Task: estimate the PBEsol result for CsUTiTe5 (space group Pmma) (+1.6% biaxial strain in the (001) plane).
Answer: longest distance from Ti to its first shell of neighbours 3.082 Å and strain normal to the (001) plane -0.721 %

Q: What does HSE06 give for tetragonal AlGaSSe2 (space group P43, tetragonal)?
A: The volume is 27.7 Å³/atom.